Computed values

B4InN5 in I-4 was studied in GFN1-xTB (tight binding), where its ΘD (elastic) equals 969.7 K. MgCd2Te3 in Imm2 was studied in PBEsol, where its ΘD (elastic) equals 164.8 K. Within BLYP, BrClIn2O6 in R3m is found to have a ΘD (elastic) of 146.2 K. Within SG4, InO4Sb in Cmmm is found to have a ΘD (elastic) of 481.8 K. Within PBEsol, BaHg2 in Imma is found to have a ΘD (elastic) of 112.6 K. I2Yb in Pnma was studied in r²SCAN, where its ΘD (elastic) equals 126.6 K. Within PET-OMat-S (machine-learned potential), Ga2AlP3 in C222 is found to have a ΘD (elastic) of 452.6 K. Within PET-OMat-S (machine-learned potential), YAgAl in P-6m2 is found to have a ΘD (elastic) of 311.7 K. BBrO3Pb2 in P321 was studied in r²SCAN, where its ΘD (elastic) equals 187.7 K. Within r²SCAN, C2Ga2Ta5Ti in Amm2 is found to have a ΘD (elastic) of 401.0 K. Co5MoPtTi in Pmm2 was studied in PBEsol, where its ΘD (elastic) equals 537.5 K. Within r²SCAN, CdHgSe2 in P4/mmm (keeping the CdHgS2 lattice) is found to have a ΘD (elastic) of 239.0 K.